LAK ΔSCF on r2SCAN geometries predicts that a Ga atom (neighbours O at 1.81, 1.84 and 1.88 Å; H at 1.59 Å; nearest metal Ga at 2.81 Å; 1.59 Å from the defect) at interstitial H (charge -1; as H on metal; nearest metals Ga at 1.6 Å, Ga at 2.1 Å, Zn at 3.3 Å, In at 3.3 Å and Ga at 3.3 Å) in a-InGaZnO4 (remark: not checked against measurements; a learned potential made the glass; usually not the lowest form at this charge; without the cell's charged background, about 0.2 eV higher per unit of positive charge) has a core-level Ga 2p binding-energy shift (relative to its element's mean in the defect-free film) of -0.42 eV.